First-principles data

crystal & space group & case & functional & remark & result \\
\hline
CaV4O9 & P4/n & (001) surface, ending in Ca over 4 O and 4 V, from the bulk band edges & HSE06 & - & CBM depth below vacuum 1.39 eV \\
Ag$_2$AlBS$_4$ & No. 82 & vacancy on the Al sublattice & HSE06 & - & transition level ε(+/-) measured from the VBM 1.09 eV; transition level ε(+/-) measured down from the CBM 2.14 eV; transition level ε(-/2-) measured from the VBM 1.51 eV; transition level ε(-/2-) measured down from the CBM 1.72 eV; transition level ε(2-/3-) measured from the VBM 1.54 eV; transition level ε(2-/3-) measured down from the CBM 1.69 eV \\
Ni3Cu & R-3m & (10-14) surface, ending in Ni3Cu over Ni3Cu & r2SCAN & - & direction-averaged surface stress (tensile positive) 2.0 N/m \\
Ba2ZnF6 & Cmce & (110) surface, ending in F over Ba, from the bulk band edges & r2SCAN & - & E$_{vac}$ − E$_{VBM}$ 6.49 eV \\
CuSeO$_4$·5H$_2$O & No. 2 & (01$\bar{1}$) surface, O (out of O$_2$H) termination above H, OH, OH (out of O$_2$H) and OH, from the bulk band edges & HSE06 & - & E$_{vac}$ − E$_{VBM}$ 8.30 eV \\
Sr$_2$Zn$_4$AlSi$_3$ & No. 115 & (100) surface, SrZn$_2$Si$_2$ termination above SrZn$_2$AlSi & r2SCAN & - & work function 3.64 eV \\
VCoB3 & Cmcm & neutral Co vacancy, Co-rich & r2SCAN & - & formation enthalpy 1.97 eV \\
BiFeIrO$_6$ & No. 163 & (0001) surface, half a plane of Fe termination above 3 O & r2SCAN & - & direction-averaged surface stress (tensile positive) -3.6 N/m \\
silver orthophosphate & No. 121 & (112) surface, O termination above Ag$_3$P, from the bulk band edges & r2SCAN & - & CBM depth below vacuum 5.98 eV \\
C12H8CdN8S2 & P-1 & neutral C vacancy, site 2i at 0.46 0.51 0.35, C-rich & r²SCAN+rVV10 & - & net magnetic moment change Δμ 0.0 Bohr magnetons \\
magnesium selenate & No. 63 & H in an interstitial position & r²SCAN with HSE06 band edges & - & E$_{ZPL}$ (hole capture, initial charge 0) 3.60 eV; structural relaxation energy after a defect of charge 0 captures a hole 2.13 eV; mean phonon energy E$_{ph}$ for capture of a hole by the 0 charge state 62 meV; lower bound to the Huang-Rhys S factor for hole capture at a centre in charge state 0 34.5; classical hole capture barrier (q = 0) 0.26 eV; PL peak position for radiative hole capture by the 0 charge state 1.47 eV \\
SnTe$_2$S$_6$ & No. 12 & - & r²SCAN+rVV10 & - & monolayer electron affinity 5.02 eV; monolayer thickness excluding van der Waals radii 3.12 angstrom; bulk interlayer spacing 5.90 angstrom; shortest interlayer contact 3.57 angstrom \\
Mg3Sn & P63/mmc & (10-11) surface, ending in 2 Mg over MgSn & r2SCAN & - & direction-averaged surface stress (tensile positive) 1.2 N/m \\
Cu$_2$In$_2$Se$_3$S & No. 5 & Mg at the In position & HSE06 & - & transition level ε(0/-) measured from the VBM 0.04 eV; transition level ε(0/-) measured down from the CBM 0.84 eV \\
ZrSnF$_6$ & No. 13 & Dy at the Sn position & HSE06 & 4f levels left out & transition level ε(+/-) measured from the VBM 3.89 eV; transition level ε(+/-) measured down from the CBM 1.14 eV \\
silicon disulfide & No. 14 & (100) surface, S termination above S and Si, from the bulk band edges & HSE06 & - & E$_{vac}$ − E$_{VBM}$ 7.19 eV \\